{"compound": "bare Cu2O(111)", "system": "ordered monolayer of the thiol C12H10S (R-SH → RS* + H*, R = biphenyl-4-yl, H* on a surface anion), 4.84 molecules per nm², 3 per cell", "method": "rev-vdW-DF2", "remark": "this kind of calculation missed its lab check; such tilts were far too large; a non-stoichiometric surface may be more stable; the molecules pull a cation off the surface, and may etch it", "average inclination of the tails to the substrate normal [°]": 18}
{"compound": "monoclinic ZrO2", "system": "technetium replacing zirconium, in its lowest form at each charge", "method": "HSE06 hybrid DFT", "remark": "not checked against measurements", "Ω_rel at q = 0 [Å^3]": -1.9}
{"compound": "conversion of adsorbed MoO2Cl2 and adsorbed aluminum into adsorbed MoO2Cl and adsorbed AlCl on Mo(321)", "method": "optB88-vdW//rev-vdW-DF2", "remark": "this method puts whole depositions too far uphill", "ΔE of reaction with adsorbates at infinite separation [eV]": -0.19}
{"compound": "alpha-quartz SiO2", "space_group": "P3_221", "system": "mercury replacing silicon, charge -2", "method": "r2SCAN meta-GGA", "remark": "such values missed their lab check", "initial-state O 1s BE shift vs. pristine bulk (one atom at 2.1 Å from the defect center, lower-valued of 2 distinct environments there) [eV]": -3.37, "O 1s BE shift vs. defect-free bulk in the initial-state approximation (single atom 2.1 Å from the defect centre, higher-valued of 2 environments at this distance) [eV]": -3.13, "initial-state O 1s BE shift vs. pristine bulk (one atom at 2.2 Å from the defect center, lower-valued of 2 distinct environments there) [eV]": -3.93, "O 1s BE shift vs. defect-free bulk in the initial-state approximation (single atom 2.2 Å from the defect centre, higher-valued of 2 environments at this distance) [eV]": -3.65, "initial-state ΔBE(O 1s) vs. defect-free crystal (single atom at r = 3.3 Å from defect center) [eV]": -1.32, "initial-state O 1s core-level binding energy shift relative to the pristine crystal, averaged over 2 atoms at 3.4 Å from the defect center (lower value of 2 inequivalent site types at that distance) [eV]": -1.66}
{"compound": "In-Ga-O in the amorphous phase (In:Ga at. ratio 1:1)", "system": "O atom (bonded to 1 In and 2 Ga; 2.55 Å from the defect) at an O vacancy holding one H (charge -1; as H on metal; the missing O was bonded to 3 In and 1 Ga; nearest metals Ga at 1.7 Å, In at 1.8 Å, In at 2.5 Å, Ga at 3.6 Å and Ga at 3.7 Å)", "method": "LAK on r2SCAN geometries", "remark": "such values missed their lab check; a learned potential made the glass; metals trap two of the electrons, and in HSE06 such forms are almost never as stable as charge +1", "C_Q(¹⁷O) [MHz]": 4.26}
{"compound": "the aqueous reaction HF + V(O)(OH)2(OV(O)(OH)2) → V(O)F(OH)2 + V(O)(OH)3", "system": "undissociated molecules at 1 mol/L in pure water, no explicit solvent", "method": "r2SCAN-D4/SMD//B3LYP-D4", "remark": "checked against only a few measurements; the continuum hydrates HF too weakly", "ΔG of reaction (25 °C) [kJ mol⁻¹]": -22.4}
{"compound": "hydroxylated β-Ga2O3(010), with 5.8 terminal OH and 5.8 bridging OH per nm²", "system": "band of the bend of OH bonded to Ga (mixed with the bend of OH bonded to two Ga; the 3rd highest in wavenumber of 4 such; one mode per cell), 1.4 nm² cell", "method": "rev-vdW-DF2", "remark": "such values missed their lab check in r2SCAN+rVV10", "wave number (harmonic) [cm-1]": 868}
{"compound": "reaction Si2* → 2 Si* on Al-terminated θ-CuAl2(001)", "method": "rev-vdW-DF2", "remark": "this method missed its lab check; an earlier saddle may be higher; no saddle was found on the path", "E_a along the proposed path (from the adsorbed reactant) [eV]": 0.18}
{"compound": "tetragonal (P42/nmc) ZrO2 with Tm on 12.5% of the cation sites and compensating vacancies on 3.12% of the O sites", "system": "stress-free, one quasi-random Zr28Tm4O62 cell", "method": "HSE06 hybrid DFT", "remark": "the same calculation in r2SCAN+rVV10 missed its lab check", "mean static dielectric constant at fixed strain": 34.1, "lowest principal low-frequency permittivity at constant strain, electronic plus ionic": 25.3, "intermediate principal static dielectric constant (strain-clamped)": 36.8, "ε_max^S (static, largest principal value)": 40.3}
{"compound": "t-ZrO2:Er (P42/nmc) with 6.25% Er on the cation sublattice and 1.56% charge-compensating V_O on the O sublattice", "system": "clamped to the polar phase's (001) plane at -2% biaxial strain, in its own lowest orientation, one quasi-random Zr30Er2O63 cell", "method": "r2SCAN+rVV10", "remark": "not checked against measurements; 4f levels left out", "calculated E_gap (counting any defect levels) [eV]": 4.45}
{"compound": "e + Al(SiH3)2 → SiH3 + Al(SiH3)+ + 2e (dissociative ionization, gas phase)", "method": "r2SCAN-D4//ωB97X-D3(BJ)", "remark": "not checked against measurements", "minimum energy thermochemically required for the reaction at 0 K [eV]": 9.10}
{"compound": "monoclinic Hf1 O4 Zr1", "space_group": "Pc", "system": "copper replacing hafnium, polar orthorhombic phase, Hf and Zr in alternate (001) planes, charge 0, spin 3/2, about C1 symmetry, nucleus: O with 1 Cu at 2.01 Å, 1 Hf at 2.04 Å and 1 Zr at 2.16 Å, 2.01 Å from the atom with the most spin", "method": "HSE06 hybrid DFT", "remark": "a lower, rearranged state exists", "local p-channel spin population (PAW-sphere projection) [electrons]": 0.175}
{"compound": "gas-phase protolysis Pt(MeCp)(CH3)3 + HI → Pt(CH3)3I + MeCpH", "system": "MeCpH: 1-methylcyclopentadiene", "method": "PBE0-D3(BJ)//ωB97X-D3(BJ)", "remark": "the same calculation in ωB97M-V missed its lab check on transition metals' reaction enthalpies", "ΔH_rxn at 298 K [kJ mol⁻¹]": 7.5}
{"compound": "gaseous AlCl(NiPr2)", "system": "name: chloro(diisopropylamido)aluminium", "method": "r2SCAN-D4//ωB97X-D3(BJ)", "remark": "not checked against measurements", "vertical ionisation energy (VIE) [eV]": 7.84, "adiabatic IE [eV]": 6.25, "vertical electron affinity EA_v [eV]": 1.05, "AEA [eV]": 1.53, "anion VDE [eV]": 1.97}
{"compound": "a-InGaZnO (In:Ga:Zn = 3:1:1)", "system": "O atom (bonded to 1 In and 2 Ga; 3.67 Å from the defect) at interstitial H (charge -1; as a hydroxyl; nearest metals Ga at 2.4 Å, Zn at 2.7 Å, Ga at 2.8 Å, Zn at 2.8 Å and Zn at 3.0 Å)", "method": "LAK on r2SCAN geometries", "remark": "such values missed their lab check; a learned potential made the glass; it may ionize in a larger cell; metals trap two of the electrons, and in HSE06 such forms are almost never as stable as charge +1; includes a lasting rearrangement of the glass", "C_Q(¹⁷O) [MHz]": 4.90}
{"compound": "Mo(CH3C(CH2)(CH3)N)* → Mo* + CH3C(CH2)(CH3)N* on the Si-terminated Mo5Si3(110) surface", "method": "harmonic transition-state theory on r2SCAN+rVV10//rev-vdW-DF2", "remark": "the same calculation in rev-vdW-DF2 missed its lab check on barriers", "log10 of the rate constant of the forward reaction in s⁻¹ at 200 °C": 1.8, "log10 of the rate constant of the forward reaction in s⁻¹ at 300 °C": 3.6, "log10 of the rate constant of the forward reaction in s⁻¹ at 400 °C": 4.9, "log10 of the backward rate constant in site⁻¹ s⁻¹ at 300 °C and unit coverages": 8.1}
{"compound": "amorphous In-Ga-Zn oxide (In:Ga:Zn = 1:4:1)", "system": "O atom (neighbours Zn at 1.98 Å (which has 4 O), In at 2.08 Å (5 O), In at 2.14 Å (6 O); 3.71 Å from the defect) at an O vacancy holding one H (charge 0; as H on metal; the missing O was bonded to 3 Ga; nearest metals Ga at 1.8 Å, Ga at 2.0 Å, Ga at 2.3 Å, In at 2.9 Å and Zn at 3.1 Å)", "method": "HSE06 on r2SCAN geometries", "remark": "a learned potential made the glass; the structure isn't a minimum in HSE06; this form is never the stable one in HSE06", "s-orbital spin population in the atom's PAW sphere [electrons]": 0.007, "l = 1 projected spin population in the atom's PAW augmentation sphere [electrons]": 0.072}
{"compound": "sapphire (Al2O3)", "system": "potassium replacing aluminum", "method": "r2SCAN with HSE06 band edges + a polaron self-interaction correction", "remark": "such peaks were too low in GaN", "PL peak position for radiative electron capture by the -1 charge state [eV]": 3.58}
{"compound": "InGaZnO4 (amorphous)", "system": "Ga atom (bonded to 5 O at 1.83 to 2.08 Å), defect-free, quenched sample 4", "method": "LAK on r2SCAN geometries", "remark": "such values missed their lab check; a learned potential made the glass", "C_Q(⁷¹Ga) [MHz]": 15.5}
{"compound": "shorted capacitor of polar (Pca21) Hf0.5Zr0.5O2 (001) on W(110) and under Mo(110)", "system": "8 cation planes thick, ordered alloy, bcc W and bcc Mo strained to fit the film, abrupt single-domain model, polarization counted from cubic fluorite, polarized away from the top interface, planes counted from the interface that the polarization points away from", "method": "r2SCAN+rVV10", "remark": "not checked against measurements", "LDOS at E_F (cation plane 1) [per eV per cation]": 0.093, "LDOS at E_F (cation plane 2) [per eV per cation]": 0.0051, "LDOS at E_F (cation plane 3) [per eV per cation]": 0.00026, "LDOS at E_F (cation plane 4) [per eV per cation]": 2e-05, "LDOS at E_F (cation plane 5) [per eV per cation]": 4.4e-05, "LDOS at E_F (cation plane 6) [per eV per cation]": 0.00056}
{"compound": "the gas-phase reaction Ge(NH2)(NMe2)3 → Ge(NH2)(NMe2)2 + NMe2", "method": "a collision-limit estimate on CCSD(T)//PBE0-D3(BJ)", "remark": "not checked against measurements", "maximum possible log10 k∞ at 200 °C, k∞ in s⁻¹": -14.4, "maximum possible log10 k∞ at 300 °C, k∞ in s⁻¹": -8.3, "maximum possible log10 k∞ at 400 °C, k∞ in s⁻¹": -4.0}
{"compound": "Cu substituting for Al at the coincidence interface of Al-terminated θ-CuAl2(001) with TiN(001)", "system": "one antisite atom per 0.72 nm², matched at 1:4 surface cells, rotated by 0°, TiN strained by 0.3% and 0.3%", "method": "r2SCAN meta-GGA", "remark": "this method missed its lab check; an idealized interface, with no sites tried inside the TiN", "Rice–Wang ΔW_sep per antisite atom (CuAl2 fracture surface, < 0 embrittling) [eV]": 0.17, "ΔW_sep/A, antisite atom on the CuAl2 fracture surface [J/m²]": 0.04}
{"compound": "perovskite-phase SrTiO3 with Y occupying 1 of the Sr sites and Al occupying 1 of the Ti sites in 8 formula units", "system": "one quasi-random cell, stress-free, space group P1, pseudocubic axes a ≤ b ≤ c, single domain at 0 K and fixed strain", "method": "DFT-LDA", "remark": "the same calculation in r2SCAN+rVV10 missed its lab check; the cell is polar, so this may be a frozen ferroelectric's response; omits the quantum motion that keeps real SrTiO3 non-polar", "effective k value along a over ±1 MV/cm": 113, "change in a-axis polarization from 0 to 1 MV/cm for the field polarity with the smaller response [μC cm⁻²]": 8.92, "volumetric energy density on charging to 1 MV cm⁻¹ in the dielectrically stiffer sense along a [J/cm³]": 3.95, "ΔP_a at E = 1 MV/cm (softer polarity) [μC cm⁻²]": 10.95, "volumetric energy density on charging to 1 MV cm⁻¹ in the dielectrically softer sense along a [J/cm³]": 4.88}
{"compound": "hydroxyl-covered monoclinic HfO2(-111) with OH densities of 2.3 nm⁻² (terminal) and 2.3 nm⁻² (bridging)", "system": "O atom (in F4HMoO; bonded to H and Mo, and to Hf of the surface) of the adsorbed product of the step O-MoF5* + H2O → O-MoF4(OH)* + HF (earlier: MoF6 binds at O-H and loses F as HF), coverage 0.76 per nm²", "method": "PBEsol ΔSCF on r2SCAN+rVV10 geometries", "remark": "its lab check passed, but had no case like this; the product may have lower forms", "binding energy E_b of the oxygen 1s level with respect to the vacuum level of the surface without adsorbates (calibrated to one measured line) [eV]": 537.64, "O 1s chemical shift referenced to the substrate's own O 1s line [eV]": 2.29}
{"compound": "Mg at the Σ5 symmetric tilt grain boundary on the (310) plane with [001] tilt axis in fcc Al", "system": "one solute atom per 1.01 nm²", "method": "RPBE", "remark": "the same calculation in r2SCAN missed its lab check", "ΔE_seg for the most stable segregation site, bulk Al substitutional reference (negative = attractive) [eV]": -0.49}
{"compound": "interstitial C at the coincidence interface of tetragonal MoSi2(110) with Si-terminated 3C-SiC(111)", "system": "one solute atom per 0.71 nm², matched at 4:9 surface cells, rotated by 0.1°, SiC strained by -2% and -2.3%", "method": "RPBE", "remark": "the same calculation in r2SCAN missed its lab check; an idealized interface, with no sites tried inside the SiC", "effect of solute on work of separation, per solute atom, Rice-Wang (positive = cohesion-enhancing, negative = embrittling), MoSi2-side fracture surface carrying the solute [eV]": 0.33}
{"compound": "NH2(ads) layer on NiSi(010) (Ni/Si-term., b < a < c)", "system": "1.16 nm² cell", "method": "rev-vdW-DF2", "remark": "the surface itself rearranges; lies above a mixture of thinner and denser layers in rev-vdW-DF2; may be far too high, as forms that rebuild the surface were set aside", "work function at a coverage of 13.0 per nm² [eV]": 2.42, "Bader net charge per adsorbed species (mean) at 13.0/nm² [e]": -0.70}
{"compound": "a-InGaZnO (In:Ga:Zn = 10:1:1)", "system": "Ga atom (neighbours O at 1.80, 1.87 and 1.90 Å; H at 1.59 Å; nearest metal In at 3.03 Å; 1.59 Å from the defect) at an O vacancy holding one H (charge -1; as H on metal; the missing O was bonded to 2 In and 1 Ga; nearest metals Ga at 2.0 Å, In at 2.7 Å, In at 3.0 Å, In at 3.1 Å and In at 3.4 Å)", "method": "LAK on r2SCAN geometries", "remark": "such values missed their lab check; a learned potential made the glass; it may ionize in a larger cell; metals trap two of the electrons, and in HSE06 such forms are almost never as stable as charge +1; includes a lasting rearrangement of the glass", "C_Q(⁷¹Ga) [MHz]": -18.0, "electric-field-gradient (EFG) asymmetry η": 0.43}
{"compound": "CH3* → CH2* + H* on Hf/N-terminated HfN(100)", "method": "rev-vdW-DF2", "remark": "not checked against measurements; the program warned about an electronic state", "ΔE of reaction with adsorbates at infinite separation [eV]": 0.74}
{"compound": "clean Ru(0001) surface", "system": "reaction [C4H9S]* + AlMe3 → Me* + [C4H9S]AlMe2 (AlMe3 = trimethylaluminium) at a full inhibitor layer of butanethiol (bound by BuSH → C4H9S* + ½ H2; 5.7 per nm²), 1.57 nm² cell", "method": "rev-vdW-DF2//r2SCAN+rVV10", "remark": "not checked against measurements", "ΔE_rxn (separated reactants → adsorbed products) [eV]": 1.27, "ΔE_rxn (separated reactants → separated products) [eV]": 2.01}
{"compound": "gas-phase oxidative addition of H2 to IrCl3 to form IrH2Cl3", "method": "PBE0-D3(BJ) on a saddle from the learned potential OrbMol-v2", "remark": "not checked against measurements; DFT didn't confirm this saddle; strong spin-orbit coupling is left out", "saddle-point electronic energy relative to the reactant asymptote on the singlet PES (step 1 of 2) [kJ mol⁻¹]": 21.3}
{"compound": "hydrogenated amorphous SiCN with 39 atomic percent hydrogen (simulated as Si36N22C28H54)", "system": "reaction Si-H + H2 → Si-H + H2 of one molecule with one Si-H bond, at one 1.5 Å bond picked as typical, with the attacked Si bonded to 1 H, 1 N and 2 C, and the leaving H to 1 Si", "method": "rev-vdW-DF2 on r2SCAN+rVV10 geometries", "remark": "not checked against measurements; the glass is a bond-switching model", "reactant complex energy with respect to the isolated molecule and the empty glass [eV]": -0.11}